Calculated properties

compound  system  functional  remark  result
Si(001)-(2×1) slab with the remaining surface sites passivated by hydrogen  band of the Si-H stretch of SiH bonded to Ge and two Si (one mode per cell) at the reacting site after the step Si2H6(g) → Si2H5* + H* (at the two atoms of one dimer (bare Si and bare Ge)), 2.4 nm² cell  rev-vdW-DF2  the product may have lower forms  harmonic wavenumber 2078 cm-1
α-cristobalite SiO2(101) with 4.9 single silanols per nm²  band of the symmetric C-H stretch of CH3 bonded to Ga (2 modes per cell) at the reacting site after the step O-H* + GaMe3 → O-GaMe2* + CH4, 1.6 nm² cell  DFT (PBEsol)  such values missed their lab check in r2SCAN+rVV10; the product may have lower forms  harmonic wavenumber (intensity-weighted mean) 2961 cm-1